1. Np2K3RbSe6 [C2/m]: r2SCAN+rVV10 mean atoms-in-molecules (AIM) charge on Rb 0.76 e, mean atoms-in-molecules (AIM) charge on K 0.81 e, mean atoms-in-molecules (AIM) charge on Np 1.92 e, mean atoms-in-molecules (AIM) charge on Se -1.17 e